First-principles data

| Compound | Space group | Theory | Result |
|---|---|---|---|
| PbZnSeTe | P3m1 | BLYP | hole mass (harmonic mean over directions) 0.334 m_e |
| tetragonal MgCd4Se5 | I-4, no. 82 | DFT (r2SCAN) | hole mass (harmonic mean over directions) 0.315 m_e; highest zone-centre vibration of the computed cell 275.4 cm⁻¹ |